First-principles data

Calculations on W in place of Hf at the 180° domain wall on (100) in polar orthorhombic (Pca21) Hf0.5Zr0.5O2 (with the tetragonal pattern reversed and the polar layers in register, cations ordered in planes that alternate along c, charge +2, defect at (0, 0, 0) of the non-polar parent's cell, one defect per 51 Å² of wall) with r2SCAN+rVV10 yield a smallest W bond length, most stable domain-wall configuration of 1.81 Å, a W Bader charge at the energetically favoured wall site of 3.14 e, a shortest bond length of W in the energetically favoured domain of 1.83 Å and a q_Bader(W) in the preferred domain of 3.15 e.